Compound  Case  Method  Mn 3d AO contribution to the ionized MO (vertical ionization) [%]  O 2p AO contribution to the ionized MO (vertical ionization) [%]  C 2p AO contribution to the ionized MO (vertical ionization) [%]  √⟨r²⟩ of the orbital emptied upon vertical ionization [angstrom]
gaseous MnEt(CO)4  name: tetracarbonyl(ethyl)manganese  ωB97M-V//ωB97X-D3(BJ)  73  12  12  1.4